First-principles data

r²SCAN with spin–orbit coupling gives orthorhombic Pt₆Fe₅Mo (No. 71) a magnetic anisotropy constant of 1.05 MJ/m³, a magnetic anisotropy energy of 0.22 meV per magnetic atom, a magnetic anisotropy field of 2.4 T, a magnetic hardness parameter of 1.05 and a bound on the energy product of 236 kJ/m³.
r²SCAN with spin–orbit coupling gives VOCl (Pmmn) a magnetic anisotropy constant of 0.057 MJ/m³ and a magnetic anisotropy energy of 0.018 meV per magnetic atom.
r²SCAN with spin–orbit coupling predicts that tetragonal Zn₅CuFe₄ (No. 123) has a magnetic anisotropy constant of -0.076 MJ/m³ and a magnetic anisotropy energy of -0.015 meV per magnetic atom.
r²SCAN with spin–orbit coupling predicts that orthorhombic Al₆Ni₅Fe (No. 65) has a magnetic anisotropy constant of 0.060 MJ/m³ and a magnetic anisotropy energy of 0.053 meV per magnetic atom.
r²SCAN with spin–orbit coupling predicts that Cs2CrSe2S (C2/c) has a magnetic anisotropy constant of 0.14 MJ/m³ and a magnetic anisotropy energy of 0.18 meV per magnetic atom.
r²SCAN with spin–orbit coupling gives orthorhombic Co₂FeScSb₂ (No. 31) a magnetic anisotropy constant of 0.27 MJ/m³, a magnetic anisotropy energy of 0.087 meV per magnetic atom and a magnetic anisotropy field of 2.0 T.
r²SCAN with spin–orbit coupling predicts that cubic AlCuCoZr (No. 216) has a magnetic anisotropy constant of -0.19 MJ/m³ and a magnetic anisotropy energy of -0.071 meV per magnetic atom.
r²SCAN with spin–orbit coupling predicts that hexagonal NiMnAs (No. 189) has a magnetic anisotropy constant of 0.27 MJ/m³ and a magnetic anisotropy energy of 0.069 meV per magnetic atom.
r²SCAN with spin–orbit coupling gives rhombohedral MnCuS₂ (No. 160) a magnetic anisotropy constant of 0.098 MJ/m³ and a magnetic anisotropy energy of 0.046 meV per magnetic atom.
r²SCAN with spin–orbit coupling predicts that Ti3V2Zn (P4/mmm) has a magnetic anisotropy constant of 0.081 MJ/m³ and a magnetic anisotropy energy of 0.024 meV per magnetic atom.
r²SCAN with spin–orbit coupling gives CoNi9Sb2 (P4/mmm) a magnetic anisotropy constant of 0.11 MJ/m³ and a magnetic anisotropy energy of 0.047 meV per magnetic atom.
r²SCAN with spin–orbit coupling predicts that Mn4Ni15Al (P4/mmm) has a magnetic anisotropy constant of -0.12 MJ/m³ and a magnetic anisotropy energy of -0.0091 meV per magnetic atom.
r²SCAN with spin–orbit coupling gives hexagonal NiMn₃Sc₂ (No. 194) a magnetic anisotropy constant of 0.86 MJ/m³, a magnetic anisotropy energy of 0.17 meV per magnetic atom, a magnetic anisotropy field of 6.6 T, a magnetic hardness parameter of 3.18 and a bound on the energy product of 21 kJ/m³.
r²SCAN with spin–orbit coupling predicts that rhombohedral Fe₆ScGe₄ (No. 166) has a magnetic anisotropy constant of -0.46 MJ/m³ and a magnetic anisotropy energy of -0.071 meV per magnetic atom.
r²SCAN with spin–orbit coupling predicts that orthorhombic TiZrCuSe₄ (No. 74) has a magnetic anisotropy constant of 0.022 MJ/m³ and a magnetic anisotropy energy of 0.021 meV per magnetic atom.
r²SCAN with spin–orbit coupling predicts that TaV2Au2 (I4/mmm) has a magnetic anisotropy constant of 2.32 MJ/m³ and a magnetic anisotropy energy of 0.59 meV per magnetic atom.
r²SCAN with spin–orbit coupling predicts that rhombohedral Zn₂Co₇Y₃ (No. 166) has a magnetic anisotropy constant of 0.22 MJ/m³, a magnetic anisotropy energy of 0.036 meV per magnetic atom, a magnetic anisotropy field of 0.98 T, a magnetic hardness parameter of 0.92 and a bound on the energy product of 66 kJ/m³.
r²SCAN with spin–orbit coupling predicts that tetragonal RuPtO₄ (No. 109) has a magnetic anisotropy constant of 2.84 MJ/m³ and a magnetic anisotropy energy of 1.1 meV per magnetic atom.
r²SCAN with spin–orbit coupling predicts that Sc2CoZn (P4/mmm) has a magnetic anisotropy constant of -0.097 MJ/m³ and a magnetic anisotropy energy of -0.042 meV per magnetic atom.
r²SCAN with spin–orbit coupling predicts that monoclinic IrFe₃P₈ (No. 10) has a magnetic anisotropy constant of 0.013 MJ/m³ and a magnetic anisotropy energy of 0.0066 meV per magnetic atom.
r²SCAN with spin–orbit coupling gives tetragonal CuFeLa₂N (No. 123) a magnetic anisotropy constant of -0.18 MJ/m³ and a magnetic anisotropy energy of -0.12 meV per magnetic atom.
r²SCAN with spin–orbit coupling predicts that CoPd4Cu (P4/mmm) has a magnetic anisotropy constant of 0.93 MJ/m³, a magnetic anisotropy energy of 0.48 meV per magnetic atom, a magnetic anisotropy field of 5.8 T, a magnetic hardness parameter of 2.66 and a bound on the energy product of 33 kJ/m³.
r²SCAN with spin–orbit coupling gives hexagonal Al₃FeSc₂ (No. 194) a magnetic anisotropy constant of 0.067 MJ/m³ and a magnetic anisotropy energy of 0.043 meV per magnetic atom.
r²SCAN with spin–orbit coupling gives Ni2Rh2Ir (R-3m) a magnetic anisotropy constant of 0.24 MJ/m³ and a magnetic anisotropy energy of 0.048 meV per magnetic atom.